Simulation summary

rhombohedral Ta2PtAl3 (R-3m), V_Pt^{0} defect, 24 atoms per supercell by DFT (LDA) -> density of states within about 0.4 eV of the Fermi energy 0.531 states/eV per atom
orthorhombic Ce2Si7 (Cmmm) by BEEF-vdW -> density of states within about 0.4 eV of the Fermi energy 1.127 states/eV per atom
rhombohedral Y8Sb3PTe4 (R-3m), Bi_Sb defect, substituted fraction x = 1/6 by BEEF-vdW -> density of states within about 0.4 eV of the Fermi energy 0.416 states/eV per atom
Pt3Pd3Ge2Si (P3) by optB88-vdW -> density of states within about 0.4 eV of the Fermi energy 0.208 states/eV per atom